Calculated properties

hexagonal Ni₅Ge₂ (No. 185), P interstitial by DFT (r2SCAN) => change in total cell magnetisation on addition of one phosphorus atom 0.00 μB
orthorhombic LaGaSn (No. 63), (041) surface plane by r²SCAN+rVV10 => electron work function 3.11 eV
monoclinic Hf₆OsMo₁₁O₄₈ (No. 8) by r²SCAN+rVV10 => bulk modulus B 36 GPa
trigonal Pd₂Pt (No. 164) by DFT (r2SCAN) => magnetic moment per atom 0.40 μB/atom
monoclinic In₅Sn₆ (No. 12) by r²SCAN+rVV10 => heat of formation 0.07 eV atom⁻¹
orthorhombic Nb₁₂GaAl₃ (No. 47) by DFT (r2SCAN) => V/N 17.3 A^3/atom
tetragonal MnCuAl₂ (No. 139) by DFT (r2SCAN) => density ρ 5.34 g cm⁻³, cohesive energy of the solid 3.80 eV atom⁻¹, Fermi-level density of states 0.434 per eV per atom
tetragonal CaYPt₄Si₄ (No. 99), (111) surface plane by DFT (r2SCAN) => surface formation energy 1.34 J m⁻²